First-principles data

Task: estimate the r2SCAN result for MoCo<sub>5</sub> (Cmmm).
Answer: ρ 9.524 g cm⁻³, nearest-neighbor distance averaged over all atoms 2.466 Å, cell parameter a 3.522 Å, cell parameter along the b axis 10.95 Å, unit cell dimension c 3.534 Å and Co-site bond length averaged over the 12 nearest neighbours 2.518 Å

Q: What does SevenNet-0 (machine-learned potential) give for LaCu2BiO2Te2 (Cmm2) (P4mm order)?
A: The cell volume per atom is 20.5 Å³ per atom.

Q: What does SevenNet-0 (machine-learned potential) give for Co<sub>3</sub>Ni<sub>2</sub>Cu (C2/m)?
A: The lowest zone-center optical phonon frequency (negative if imaginary) is 109.1 1/cm.

Task: estimate the HSE06@PBE result for TeBr (P-1) (at the lattice parameters of TeI).
Answer: computed minimum vertical band gap 1.609 eV

Q: What does HSE06@PBE give for LiTaSe<sub>2</sub> (P6<sub>3</sub>/mmc) (at the lattice parameters of LiTaS<sub>2</sub>)?
A: The computed minimum vertical band gap is 2.170 eV.

Task: estimate the r²SCAN+rVV10 result for CoNi<sub>2</sub>Ga (P4/mmm).
Answer: formation energy from the elements -0.20 eV atom⁻¹

Q: What does r2SCAN give for Co2Ni2Cu (R3m)?
A: The electronic density of states near the Fermi level (within about 0.2 eV) is 0.940 states/eV per atom, the DOS spin polarization near E<sub>F</sub> is -70.32 % and the maximum spin magnetic moment on a single atom is 1.933 μB.

Q: What does r2SCAN give for Zr<sub>8</sub>V (I4/mmm) (biaxially strained by +1.5% in the (001) plane)?
A: The cell parameter a is 11.28 Å, the unit cell dimension c is 3.164 Å, the ρ is 6.441 g cm⁻³, the nearest-neighbor distance averaged over all atoms is 2.994 Å, the shortest Zr nearest-neighbour distance is 2.913 Å and the longest Zr bond length in the first coordination shell is 3.466 Å.

Task: estimate the SevenNet-l3i5 (machine-learned potential) result for TaNi<sub>5</sub> (P-62m).
Answer: formation energy from the elements -0.26 eV atom⁻¹

Q: What does PBEsol give for Rb<sub>4</sub>NaH<sub>5</sub> (R-3m) (remark: doubtful)?
A: The conduction-band effective mass is 0.48 m_0.

Q: What does r2SCAN give for Mn2Pd3Ni5 (P4/mmm)?
A: The electronic density of states near the Fermi level (within about 0.2 eV) is 0.783 states/eV per atom, the DOS spin polarization near E<sub>F</sub> is -59.69 % and the maximum spin magnetic moment on a single atom is 3.632 μB.

Task: estimate the PBEsol+SOC result for Hf<sub>4</sub>TiV (Amm2).
Answer: electronic density of states near the Fermi level (within about 0.2 eV) 1.485 states/eV per atom, maximum spin magnetic moment on a single atom 1.578 μB and largest orbital moment magnitude on any atom 0.130 μB